Computed values

According to PBE0-D3(BJ)//ωB97X-D3(BJ), the gas-phase ion-pair formation e⁻ + SnCl4(PMe3) → SnCl4⁻ + PMe3⁺ + e⁻ (remark: not checked against measurements) has a thermochemical reaction threshold ΔE(0 K) of 6.09 eV. At the ωB97M(2)//PBE0-D3(BJ) level, the gas-phase reaction ZnCl(OtBu) → ZnCl + OtBu (remark: not checked against measurements) shows a bond dissociation enthalpy (BDE) at 298 K of 362.3 kJ/mol.